First-principles data

With HSE06 hybrid DFT, we obtain for SrCaCr2O8 (#12) a mean nearest-neighbour (NN) distance of calcium for a coordination number of 6 of 2.409 Å and a mean nearest-neighbour (NN) distance of strontium for a coordination number of 6 of 2.558 Å.
Calculations on SrCa5HfO8 (Immm) with r2SCAN meta-GGA yield a mean nearest-neighbour (NN) distance of calcium for a coordination number of 6 of 2.417 Å.
Calculations on Sr4Ca2SSe3Te2 (#12) with HSE06 hybrid DFT yield a mean nearest-neighbour (NN) distance of calcium for a coordination number of 6 of 3.125 Å and a mean nearest-neighbour (NN) distance of strontium for a coordination number of 6 of 3.161 Å.
Calculations on SrCaNH (Imma) with r2SCAN meta-GGA yield a mean nearest-neighbour (NN) distance of calcium for a coordination number of 6 of 2.633 Å.
With r2SCAN meta-GGA, we obtain for Sr3CaY2O6 (Cm) a mean nearest-neighbour (NN) distance of calcium for a coordination number of 6 of 2.457 Å and a mean nearest-neighbour (NN) distance of strontium for a coordination number of 6 of 2.556 Å.
Calculations on Li2CaY3S6 (#12) with r2SCAN meta-GGA yield a mean nearest-neighbour (NN) distance of calcium for a coordination number of 6 of 2.789 Å and a mean nearest-neighbour (NN) distance of lithium for a coordination number of 6 of 2.758 Å.